First-principles data

Within rev-vdW-DF2, a 2D form of brucite-type H2CdO2 (3-layer-thick film) is found to have a cleavage energy Ecl of 0.48 J/m².

Within GGA-PBEsol, Ti4CrMoN6 (C2/m) is found to have a mean atomic volume of 9.2 Å³ per atom.

AlInPSb (Pmm2) was studied in GGA-PBEsol, where its volumetric mass density equals 4.533 g/cm3, its average nearest-neighbor distance ⟨dNN⟩ equals 2.522 Å, its average distance between In and its 4 nearest neighbours equals 2.669 Å and its average distance between Al and its 4 nearest neighbours equals 2.535 Å.

A (11-20)-oriented surface of RhF3 (rhodium trifluoride) (R-3c) (film thickness 9.8 Å) was studied in GGA-PBEsol, where its electron affinity equals 6.87 eV.